| formula | space group | functional | remark | excess enthalpy over a mechanical mixture of I4̄m2 Hf₂SiGeO₈ and I4̄m2 Zr₂SiGeO₈ [meV atom⁻¹] |
|---|---|---|---|---|
| ordered Hf₀.₅Zr₀.₅Si₀.₅Ge₀.₅O₄ | I4̄m2 | WC | doubtful: it includes the strain energy of another functional's geometry | -0.429 |